Computed values

Sr6Sb3O2 (I4/mmm) by r²SCAN+rVV10 → formation energy from the elements -1.9 eV atom⁻¹
AuMnY2C (P4/mmm) by DFT-r2SCAN → formation energy from the elements -0.6 eV atom⁻¹
C15H19CuN3O2 (P-1) by r²SCAN+rVV10 → formation energy from the elements -0.1 eV atom⁻¹
NiPbTl2F6 (Pmmn) by r²SCAN+U → formation energy from the elements -2.2 eV atom⁻¹
FeCrB (C2/m) by DFT-r2SCAN → formation energy from the elements -0.2 eV atom⁻¹
LiLaPd2Ge2 (P-3m1) by DFT-r2SCAN → formation energy from the elements -0.8 eV atom⁻¹
MnScN2 (C2/m) by DFT-r2SCAN → formation energy from the elements -1.3 eV atom⁻¹
Rh3ScC (Pm-3m) by DFT-r2SCAN → formation energy from the elements -0.5 eV atom⁻¹
C10H12Br4N2Pb (C2/m) by r²SCAN+rVV10 → formation energy from the elements -0.2 eV atom⁻¹
Al7GaZn4 (P-3m1) by DFT-r2SCAN → formation energy from the elements 0.0 eV atom⁻¹
GdCeS2 (R-3m) by DFT-r2SCAN → formation energy from the elements -2.3 eV atom⁻¹
InTi2Sb3 (P-4m2) by DFT-r2SCAN → formation energy from the elements -0.3 eV atom⁻¹
C11H7ClN4O (P-1) by r²SCAN+rVV10 → formation energy from the elements 0.0 eV atom⁻¹
AgPdV2S4 (P-3m1) by DFT-r2SCAN → formation energy from the elements -0.8 eV atom⁻¹
Sr2Au2In (P4/mbm) by DFT-r2SCAN → formation energy from the elements -0.7 eV atom⁻¹
V2WMo3 (Cmmm) by DFT-r2SCAN → formation energy from the elements -0.1 eV atom⁻¹
SnAlNb14 (P4/mmm) by DFT-r2SCAN → formation energy from the elements -0.1 eV atom⁻¹
Gd3Co2Ge4 (C2/m) by DFT-r2SCAN → formation energy from the elements -0.7 eV atom⁻¹
BiXeF9 (P-1) by r²SCAN+rVV10 → formation energy from the elements -1.4 eV atom⁻¹
RbNdSe4 (P4/nbm) by r²SCAN+rVV10 → formation energy from the elements -1.4 eV atom⁻¹
RhSmBa3O6 (R-3c) by DFT-r2SCAN → formation energy from the elements -2.7 eV atom⁻¹
Ti3TaNi2 (P4/mmm) by DFT-r2SCAN → formation energy from the elements -0.2 eV atom⁻¹
In2Au (P21/m) by DFT-r2SCAN → formation energy from the elements -0.2 eV atom⁻¹ [experiment: In2Au (Fm-3m): formation enthalpy -18 kcal/mol (298.15 K)]
IrMnBaO6 (P312) by r²SCAN+U → formation energy from the elements -1.8 eV atom⁻¹
Ba4IrBr4 (C2/m) by r²SCAN+rVV10 → formation energy from the elements -1.8 eV atom⁻¹
WCr3Ir4 (I4/mmm) by DFT-r2SCAN → formation energy from the elements -0.2 eV atom⁻¹
C10H10Br4MnN2 (C2/c) by r²SCAN+rVV10 → formation energy from the elements -0.2 eV atom⁻¹
Al2CoTa3C (Fd-3m) by DFT-r2SCAN → formation energy from the elements -0.6 eV atom⁻¹
Co4HoB4 (P42/nmc) by DFT-r2SCAN → formation energy from the elements -0.4 eV atom⁻¹
YbZnN (P4/nmm) by DFT-r2SCAN → formation energy from the elements -1.1 eV atom⁻¹
CuO (C2/m) by DFT-r2SCAN → formation energy from the elements -0.7 eV atom⁻¹ [experiment: CuO (C2/c): formation enthalpy -157 kJ/mol, or -0.814 eV/atom (298 K)]
La8Ge5Si (I-4) by DFT-r2SCAN → formation energy from the elements -0.9 eV atom⁻¹